First-principles data

Q: What does harmonic transition-state theory on rev-vdW-DF2 give for SiH₂I₂* → SiHI₂* + H* on Mo₃Si(110), Si-terminated, 3.7 PF₃ nm⁻² precoverage (1.35 nm² cell) (remark: this method missed its lab check on clean surfaces' barriers; the layer rearranges into a higher form than its reference, and a lower one may exist; the saddle is mainly another motion than the bond's breaking)?
A: The decadic logarithm of the forward rate coefficient in s⁻¹ at 200 °C is 12.3, the decadic logarithm of the forward rate coefficient in s⁻¹ at 300 °C is 12.3, the decadic logarithm of the forward rate coefficient in s⁻¹ at 400 °C is 12.3 and the decadic logarithm of the reactive sticking coefficient at 300 °C in the absence of blocking by the layer is 0.0.

Q: What does harmonic transition-state theory on RPBE//rev-vdW-DF2 give for the reaction HCl* → Cl* + H* on Ru/Si-terminated CsCl-type RuSi(110) precovered with 6.2 P per nm² (0.97 nm² cell)?
A: The decadic logarithm of the forward rate coefficient in s⁻¹ at 200 °C is 7.5, the decadic logarithm of the forward rate coefficient in s⁻¹ at 300 °C is 8.2, the decadic logarithm of the forward rate coefficient in s⁻¹ at 400 °C is 8.7 and the base-10 logarithm of the reactive sticking coefficient at 300 °C is -7.0.

Q: What does harmonic transition-state theory on optB88-vdW//rev-vdW-DF2 give for the reaction N2H4* → 2 NH2* on Ru(10-15) precovered with 2.4 Me-amd per nm² (1.69 nm² cell, Me-amd: N,N'-dimethylacetamidinate) (remark: the same calculation in rev-vdW-DF2 missed its lab check on clean surfaces' barriers)?
A: The decadic logarithm of the forward rate coefficient in s⁻¹ at 200 °C is 10.7, the decadic logarithm of the forward rate coefficient in s⁻¹ at 300 °C is 11.1, the decadic logarithm of the forward rate coefficient in s⁻¹ at 400 °C is 11.4 and the log₁₀(k_−1/s⁻¹), reverse step, per site with θ = 1 for each reacting adsorbate, T = 300 °C is -8.4.

Q: What does harmonic transition-state theory on RPBE//rev-vdW-DF2 give for the reaction SiCl4* → SiCl3* + Cl* on Ni/Si-terminated NiSi(111) precovered with 0.6 iPr-dad per nm² (1.54 nm² cell, iPr-dad: 1,4-diisopropyl-1,4-diazabutadiene) (remark: the saddle is mainly another motion than the bond's breaking; may be too fast, as any rise to the separated fragments isn't counted; the reactant is unbound in this method, so this means little)?
A: The decadic logarithm of the forward rate coefficient in s⁻¹ at 200 °C is 4.8, the decadic logarithm of the forward rate coefficient in s⁻¹ at 300 °C is 6.2 and the decadic logarithm of the forward rate coefficient in s⁻¹ at 400 °C is 7.1.